Computed values

When BAlAs2 [Pmm2] is calculated with HSE06, the calculated minimum vertical band gap is 0.792 eV.
When BaO8Si2Sr2Zn [P-3m1] (biaxially strained by -1.5% in the (11-20) plane) is calculated with GLLB-SC, the calculated minimum vertical band gap is 8.035 eV.
When Ag2AlBS4 [I-4] is calculated with DD-r2SCANH, the calculated minimum vertical band gap is 3.846 eV.
When Al2NP [Pmc2_1] is calculated with HSE06, the calculated minimum vertical band gap is 1.557 eV and the mh* (harmonic average over directions) is 0.437 mₑ.